First-principles data

According to GGA-PBEsol, the (010) surface plane of C4 Hf2 Nb1 V1 [C2/m, monoclinic] (thickness t = 6.3 Å) has a mean distance to the closest neighbouring atom of 2.042 Å, a separation of the film's two opposite outermost atomic planes of 4.663 Å and a closest atom–atom distance of 1.922 Å.